Computed values

1. Co₃PO₄F₃ [#146]: MACE-MPA-0 (machine-learned potential) (remark: doubtful: it relaxed to a cell whose proportions differ from the given one's by over 8%) incompressibility 23 GPa
2. GeSb2Te4, sheet, +3% biaxial strain in its plane: PBEsol+SOC (remark: doubtful) vacuum work function 4.69 eV
3. VS₂, two-dimensional crystal: DFT-LDA (remark: doubtful: the smearing may have much effect on the result) net magnetic moment μ 0.00 μ_B/atom
4. InScSiGeO₇ [#5], C2 ordering, 100% unlike pairs: GGA-PBE volume 12.6 A^3/atom